Computed values

According to r2SCAN+rVV10, a free-standing (10-10) film of 2 cation layers cut from hexagonal (P-3m1) La2O3 (indexed on a 3.9 × 3.9 × 6.1 Å cell, bare) (remark: not checked against measurements; it may have no barrier to the lower form; only metastable) has a surface stress σs parallel to the 3.93 Å side of the cell (+ tensile, − compressive) of 3.38 N/m, a surface stress τ transverse to the 3.93 Å unit-cell edge (τ > 0 tensile) of -0.76 N/m and an absolute shear surface stress along the 3.93 Å lattice vector of 0.19 N/m.